DFT results

1. aqueous [Cu(NH₃)₄(H₂O)]³⁺ ion, square pyramidal, singlet: B3LYP-D4/C-PCM with no outer waters maximum harmonic frequency ω_max 3835 1/cm
2. [Pt(C₂H₈N₂)(OH)(H₂O)]⁺(aq), square planar, singlet, ligand bound by 2 amine N; ligand, in any protonation state: ethylenediamine: B3LYP-D4/C-PCM with no outer waters maximum harmonic frequency ω_max 3799 1/cm